DFT results

monoclinic Ga2O3, gallium–oxygen divacancy (V_Ga–V_O), charge 0, spin 1/2, on the Ga site with 4 O at a mean 1.84 Å and the O site with 3 Ga at a mean 1.91 Å, about Cs symmetry, nucleus: Ga with 6 O at 1.91 to 2.14 Å, 1.98 Å from the atom with the most spin, mean of 2 alike
functional: DD-PBE0 on HSE06 geometries
remark: the isotropic part lacks core polarization
⁶⁹Ga isotropic hyperfine coupling: -84.7 MHz
dipolar hyperfine coupling T(⁶⁹Ga) (A∥ = A_iso + 2T): -0.82 MHz

N on O's site in amorphous In-Ga oxide (In:Ga = 3:1), at an O site originally bonded to In at 2.14 Å, In at 2.19 Å, In at 2.28 Å
functional: HISS
remark: a learned potential made the glass; not checked against measurements, and a related check on crystals missed; one site in one model
trap depth Ec − Et (-/+): 0.60 eV
trap level Et − Ev (-/+): 2.69 eV

gaseous bis(1-dimethylamino-2-methyl-2-propoxo)tin (Sn(dmamp)2), O atom (bonded to C and Sn; one of 2 alike), isolated molecule
functional: r2SCAN+rVV10
d(O–C): 1.40 angstrom
d(O–Sn): 2.05 angstrom

C2H6 on β-Si3N4(0001) with surface coverages of 6.0 OH/nm² and 6.0 NH/nm², intact molecule, surface coverage 0.67 nm^-2
functional: HSE06-D3//r2SCAN+rVV10
remark: not checked against measurements; the surface is metastable, as it has a lower form
adsorbate binding energy Eb (more negative = stronger binding): -0.26 eV

the Al vacancy on Al/Cu-terminated C2/m CuAl(100), ideal cut, lowest-energy termination, cell with β = 125°
functional: RPBE + transition-state theory with r2SCAN vibrations
remark: the same calculation in r2SCAN missed its lab check on pure metals' adatoms; its lowest form is Al vacancy plus Cu vacancy plus Cu adatom; this ideal face wouldn't be stable in equilibrium
base-10 logarithm of the defect diffusion coefficient (cm²/s) across [0-10] at 300 °C: -14.2
log10 [δ_sD_s (cm³/s)] across [0-10], 100 °C, stoichiometric compound: -37.7
log10 [δ_sD_s (cm³/s)] across [0-10], 300 °C, stoichiometric compound: -27.2
log10 [δ_sD_s (cm³/s)] across [0-10], 400 °C, stoichiometric compound: -24.3

low-density non-crystalline InGaZnO4 (mass density 5.53 g/cm³), O atom (bonded to 1 In, 1 Ga and 1 Zn; 3.05 Å from the defect) at interstitial H (charge -1; as H on metal; nearest metals In at 1.9 Å, In at 2.3 Å, Ga at 3.2 Å, In at 3.2 Å and In at 3.3 Å)
functional: LAK on r2SCAN geometries
remark: such values missed their lab check; a learned potential made the glass; usually not the lowest form at this charge
¹⁷O NMR quadrupolar coupling parameter C_Q: 4.78 MHz

aqueous [MoCl5(H2O)]⁻, octahedral, triplet
functional: ωB97M-V/SMD//B3LYP-D4 with no outer waters
lowest Mo–Cl Wiberg bond index: 0.70
Mo–Cl Wiberg bond index (highest value): 0.71
Mo–OH2 Wiberg bond index: 0.27

equilibrium in water between reactants [Ge(OH)5]⁻ + H4SiO4 and products [Ge(H3SiO4)(OH)4]⁻ + H2O, ligand, in any protonation state: silicate
functional: PBE0-D3(BJ)/SMD//B3LYP-D4 with no outer waters
remark: not checked against measurements, and ωB97M-V/SMD's mean absolute error on binding constants is 8.1 log units
log_10 K (25 °C): 2.9

hydroxylated α-Al2O3(0001) slab carrying 15.3 bridging OH groups per square nanometer of surface, Si atom (bonded to 2 Cl, and to O of the surface) of intact adsorbed SiCl2, at a coverage of 0.73/nm²
functional: PBEsol ΔSCF on r2SCAN+rVV10 geometries
remark: its lab check passed, but had no case like this
binding energy Eb of the silicon 2p3/2 level with respect to the vacuum level of the surface without adsorbates (calibrated to one measured line): 105.87 eV

amorphous In-Ga-Zn oxide (In:Ga:Zn = 4:2:3), In atom (bonded to 5 O at 2.04 to 2.24 Å), defect-free, quenched sample 6
functional: LAK on r2SCAN geometries
remark: such values missed their lab check, which had only other elements; a learned potential made the glass; the sign means little, as η is near 1
¹¹⁵In NQCC (C_Q): 257 MHz

Ga dangling bond (backed by three N) with added F near the interface of SiO2 on the polar faces of GaN, d = 0.6 Å into GaN, interface 1: Ga-polar GaN(0001)/SiO2
functional: DFT (r2SCAN)
remark: one site in one model; the site was built around H, so may be tight; a lower structure may be missing; not checked against measurements
binding energy (positive if bound) relative to interstitial F 4.9 Å into the GaN (Fermi level at mid-gap of GaN): 3.59 eV
binding energy (positive if bound) relative to interstitial F 4.9 Å into the GaN (Fermi level at the CBM of GaN): 3.46 eV

Al(CH2CHCH2) adsorbed on Al/Co-terminated CoAl(110)
functional: RPBE//rev-vdW-DF2
remark: the same calculation in rev-vdW-DF2 missed its lab check
formation energy relative to Al(s), CH4(g) and H2(g): 2.50 eV

zinc-blende GaP (F-43m), O on P's site, net spin 1 μB at charge 0 and 0 μB at charge -1
functional: r2SCAN + one-dimensional multiphonon theory with HSE06 coupling
remark: one vibration describes it poorly; from an extrapolated curve; other routes probably dominate; such values missed their lab check badly, and real capture can be far faster
direct multiphonon hole capture cross-section at 300 K, charge state -1: 7.9e-15 cm²

ReCoB (Pnma), after r2SCAN structural relaxation, unit cell with b < a < c
functional: HSE06 + Boltzmann transport with a constant relaxation time
remark: the same calculation in r2SCAN missed its lab check on Hall coefficients for a constant mean free path; a component's sign depends on the scattering that is assumed; so anisotropic that a polycrystal's value can lie far from the mean
weak-field ordinary Hall coefficient at 295 K with the magnetic field along the a axis: -0.334 ×10⁻¹⁰ m³/C
ordinary low-field Hall coefficient RH for B ∥ b at 295 K (negative for electrons): -1.97 ×10⁻¹⁰ m³/C
normal Hall coefficient at 295 K in a weak magnetic field parallel to c (negative for n-type conduction): 4.71 ×10⁻¹⁰ m³/C
295 K ordinary Hall coeff. (low field, avg. over directions, − for electrons, + for holes): 0.803 ×10⁻¹⁰ m³/C

amorphous In-Zn mixed oxide with a molar In-to-Zn ratio of 1:3, metal with a share of the trapped electrons at interstitial H (charge -1; with two electrons trapped on metals)
functional: HSE06 ΔSCF on r2SCAN geometries
remark: not checked against measurements; a learned potential made the glass; without the cell's charged background, about 0.2 eV higher per unit of positive charge; most sites may ionize in a larger cell; some sites include a lasting rearrangement of the glass; most sites are probably less stable than at charge +1
average In 3d chemical shift at 14 indium sites from the mean indium binding energy in the defect-free film: -0.56 eV
In 3d BE shift vs. the defect-free film's In mean (lowest of 14 In sites): -0.99 eV
ΔBE(In 3d) relative to the In mean in the defect-free film (max of 14 In sites): -0.23 eV
average In 3d binding energy shift of the 4 In atoms coordinated by 3 O, with respect to the In average in the defect-free film: -0.70 eV
average In 3d binding energy shift of the 8 In atoms coordinated by 4 O, with respect to the In average in the defect-free film: -0.52 eV
average Zn 2p chemical shift at 9 zinc sites from the mean zinc binding energy in the defect-free film: -0.43 eV

reaction CH3CH(CH3)NCHCHNC(CH2)CH3(a) → CH3CH(CH3)NCHCNC(CH2)CH3(a) + H(a) on δ-Ni2Si(100), Ni termination, b < a < c axis convention
functional: RPBE//rev-vdW-DF2
remark: not checked against measurements
energy change of the surface reaction, each species adsorbed on its own: -0.32 eV

N2H4* → NH2NH* + H* on Ru(0001) precovered with 11.8 O/nm², A = 1.02 nm²
functional: harmonic transition-state theory on rev-vdW-DF2
remark: this method missed its lab check on clean surfaces' barriers
log10 of the forward rate constant in s⁻¹ at 200 °C: -0.4
log10 of the forward rate constant in s⁻¹ at 300 °C: 2.0
log10 of the forward rate constant in s⁻¹ at 400 °C: 3.7
log10 of the site-normalized backward rate constant in s⁻¹ at unit coverages, 300 °C: 2.8

H interstitial in 1:3:6 (In:Ga:Zn) amorphous In-Ga-Zn oxide, structure 7, 154 atoms per cell
functional: r2SCAN + transition-state theory
remark: a learned potential made the glass; the activation energy is too high, to judge by measurements
log₁₀ D_eff (cm² s⁻¹) at 100 °C, accounting for trapping in charge state -1, with the Fermi level at the conduction-band minimum: -16.2
log₁₀ D_eff (cm² s⁻¹) at 200 °C, accounting for trapping in charge state -1, with the Fermi level at the conduction-band minimum: -13.1
log₁₀ D_eff (cm² s⁻¹) at 300 °C, accounting for trapping in charge state -1, with the Fermi level at the conduction-band minimum: -11.0
log₁₀ D_eff (cm² s⁻¹) at 400 °C, accounting for trapping in charge state -1, with the Fermi level at the conduction-band minimum: -9.6

AlN (P63mc), B4 structure, compression ∥ [0001], uniaxial stress state
functional: DFT (r2SCAN)
lateral strain ε_lat normal to the plane containing the load axis and [2-1-10] at 9% longitudinal compressive strain: 2.5 %
lateral strain ε_lat normal to the plane containing the load axis and [2-1-10] at 9.5% longitudinal compressive strain: 2.7 %
lateral strain ε_lat normal to the plane containing the load axis and [2-1-10] at 10% longitudinal compressive strain: 2.9 %

In2O3 (amorphous), O atom (of a hydroxyl; neighbours In at 2.18 Å (which has 5 O), In at 2.20 Å (6 O), In at 2.25 Å (5 O); H at 0.972 Å; 0.97 Å from the defect) at interstitial H (charge +1; as a hydroxyl; nearest metals In at 2.6 Å, In at 2.6 Å, In at 2.7 Å, In at 3.1 Å and In at 3.3 Å), broadening = 1 eV, energy calibrated to expt. ZnO peak
functional: r2SCAN with half a core hole
remark: such values missed their lab check; a learned potential made the glass
photon energy at which the O K-edge absorption cross section first reaches 0.25 Mb: 533.97 eV
centre of gravity of the oxygen K-edge X-ray absorption spectrum over 528–548 eV: 539.91 eV
X-ray absorption peak energy Ep (O K edge, 1st of 2 peaks): 539.0 eV
O K-edge NEXAFS peak energy (2nd peak out of 2): 546.2 eV

KCu4S3 (P4/mmm), r2SCAN structure
functional: HSE06 + Boltzmann transport with a constant mean free path
remark: the same calculation in r2SCAN missed its lab check; so anisotropic that a polycrystal's value can lie far from the mean
Hall carrier concentration nH at 295 K (from the magnitude of the mean RH): 0.655 ×10²² cm⁻³
Hall mobility per nanometre of carrier mean free path (T = 295 K): 3.15 cm²/Vs

a-SiO2 with a surface OH coverage of 4.1 per nm², tetrakis(dimethylamido)zirconium adsorbed on a full inhibitor layer of (dimethylamino)trimethylsilane (bound by SiMe3(NMe2) + H* → SiC3H9* + C2H7N; 2.8 per nm²), supercell area of 1.45 nm²
functional: r2SCAN+rVV10
remark: not checked against measurements; one patch of a glass that a learned potential made; the slab has a lower form
adsorption energy for molecular (undissociated) adsorption, negative if favourable: -0.74 eV

amorphous Ga-Zn oxide (Ga:Zn = 5:1), O atom (bonded to 3 Ga; to 4 Ga without the defect; 2.36 Å from the defect) at an O vacancy holding one H (charge -1; as H on metal; the missing O was bonded to 3 Ga; nearest metals Ga at 1.3 Å, Ga at 2.0 Å, Ga at 2.4 Å, Ga at 3.0 Å and Ga at 3.5 Å)
functional: LAK on r2SCAN geometries
remark: such values missed their lab check; a learned potential made the glass; metals trap two of the electrons, and in HSE06 such forms are almost never as stable as charge +1
¹⁷O NMR quadrupolar coupling parameter C_Q: 4.45 MHz

Si(100)-2×1:Cl, with a single Cl on every dimer atom, reaction HfCl4 → HfCl4 (which only trades Cl with the surface, and is left with no bond to it), cell footprint 1.18 nm², gas pressure set to 10 Pa
functional: transition-state theory on ωB97M-V//r2SCAN+rVV10
remark: r2SCAN+rVV10 missed its lab check on sticking probabilities; a product has no bond to the surface, and might desorb; the product can fall back, so it assumes a further step that takes 1 s
log10 of the site-normalized net reaction rate in s⁻¹ at 150 °C, with competing channels neglected: -8.9
log10 of the site-normalized net reaction rate in s⁻¹ at 250 °C, with competing channels neglected: -9.5
log10 of the site-normalized net reaction rate in s⁻¹ at 350 °C, with competing channels neglected: -9.9
log10 of the site-normalized net reaction rate in s⁻¹ at 450 °C, with competing channels neglected: -10.2

the gas-phase reaction MoO2Br2 + B(OH)(OSiH3)2 → MoO2(OB(OSiH3)2)Br + HBr, second reactant: a molecular model of boron's hydroxyl; surface modeled: silica
functional: transition-state theory with Eckart tunneling on ωB97M-V//ωB97X-D3(BJ)
remark: not checked against measurements; another of the model's groups binds in the highest saddle, which may lie too low
log10 of the bimolecular rate constant in cm³/(molecule·s) at 100 °C (high-pressure limit): -23.3
log10 of the bimolecular rate constant in cm³/(molecule·s) at 200 °C (high-pressure limit): -21.8
log10 of the bimolecular rate constant in cm³/(molecule·s) at 300 °C (high-pressure limit): -20.8
log10 of the bimolecular rate constant in cm³/(molecule·s) at 400 °C (high-pressure limit): -20.0

bare Mo(110) slab, MoOF4 adsorbed on a full inhibitor layer of butanethiol (bound by BuSH → C4H9S* + ½ H2; 5.9 per nm²), supercell area of 1.54 nm²
functional: rev-vdW-DF2//r2SCAN+rVV10
remark: not checked against measurements; it binds more strongly between the inhibitors; the adsorbed precursor is ionized, so this holds only at about one per cell
adsorption energy for molecular (undissociated) adsorption, negative if favourable: -1.04 eV

monoclinic As2Se3 (P21/c), interstitial W
functional: r2SCAN+rVV10
nearest-neighbour W–Se distance, charge state +3: 2.57 angstrom
nearest-neighbour W–Se distance, charge state +2: 2.32 angstrom
nearest-neighbour W–Se distance, charge state +1: 2.32 angstrom
nearest-neighbour W–Se distance, charge state 0: 2.31 angstrom
nearest-neighbour W–Se distance, charge state -2: 2.25 angstrom

clean (100)-oriented TiN surface, reaction Ru(dmbd)(CO)3 → Ru(CO)3* + dmbd* (Ru(dmbd)(CO)3 = tricarbonyl(2,3-dimethylbutadiene)ruthenium) at a full inhibitor layer of pyridine (bound by pyridine → C5H4N* + ½ H2; 4.5 per nm²), cell footprint 1.78 nm², gas pressure set to 10 Pa
functional: transition-state theory on optB88-vdW//r2SCAN+rVV10
remark: not checked against measurements; from a constrained structure, not a true saddle; its electronic state is in doubt; the final products' energy is unknown; with estimated vibrations
log10 of the site-normalized net reaction rate in s⁻¹ at 150 °C, with competing channels neglected: -67.4
log10 of the site-normalized net reaction rate in s⁻¹ at 250 °C, with competing channels neglected: -55.2
log10 of the site-normalized net reaction rate in s⁻¹ at 350 °C, with competing channels neglected: -46.9

amorphous WO3 with 4.1 OH per nm² (a model of tungsten's native oxide), bis(ethylcyclopentadienyl)ruthenium adsorbed on a full inhibitor layer of acetic acid (bound by AcOH + OH* → C2H3O2* + H2O; 3.4 per nm²), 1.46 nm² cell
functional: optB88-vdW//r2SCAN+rVV10
remark: not checked against measurements; may be too low, as electrons probably enter the slab's coarsely sampled conduction band; one patch of a glass that a learned potential made
adsorption energy for molecular (undissociated) adsorption, negative if favourable: -1.18 eV

wurtzite-type Al0.75Sc0.25N with gadolinium substituted on 2.08% of the cation sites, zero stress, single Al35Sc12GdN48 SQS, lowest-energy unconstrained switching path found, 48 f.u. reversed
functional: HSE06 on r2SCAN+rVV10 geometries
remark: 4f levels left out
calculated VBM–CBM gap (at the transition state): 4.2 eV

monoclinic ZrO2 (P21/c), Te on O's site, on the O site with 3 Zr neighbours at a mean 2.09 Å, net spin 0 μB at charge 0 and 1 μB at charge -1
functional: HISS
remark: the host also self-traps holes; such values missed their lab check
vertical photoluminescence energy for hole capture at charge -1: 4.68 eV

surface decomposition of SiClOH* to SiOH* + Cl* on the Si termination of Mo5Si3(110)
functional: harmonic transition-state theory on RPBE//rev-vdW-DF2
log10 of the forward rate constant in s⁻¹ at 200 °C: 3.1
log10 of the forward rate constant in s⁻¹ at 300 °C: 4.8
log10 of the forward rate constant in s⁻¹ at 400 °C: 5.9
log10 of the site-normalized backward rate constant in s⁻¹ at unit coverages, 300 °C: 3.5